First-principles data

[HSE06] NiC4N2H8O4 in C2/m, no. 12: net magnetic moment = 0.11 μB per atom
[r²SCAN] FeCoPt4Ni2 in I4/mmm, (100) surface, 5.7 Å film: net magnetic moment = 1.14 μB per atom
[r²SCAN] Co5NiAl6 in Immm: net magnetic moment = 0.17 μB per atom
[GGA-PBEsol] Co2Ni3 in R-3m, no. 166, (10-11) slab, slab thickness = 8.4 Å: net magnetic moment = 1.10 μB per atom
[GGA-PBEsol] CoNiCu4 in P3m1, no. 156, (11-20) slab, slab thickness = 6.2 Å: net magnetic moment = 0.40 μB per atom
[GGA-PBEsol] Mo2CrRuN4 in P-3m1, (10-10) surface, 12.2 Å film (remark: doubtful): net magnetic moment = 0.07 μB per atom
[GGA-PBEsol] Fe2AgS3, (001) film, about 11 Å thick: net magnetic moment = 0.34 μB per atom
[LDA] Fe2Ni3Cu in P4/mmm, no. 123: net magnetic moment = 1.16 μB per atom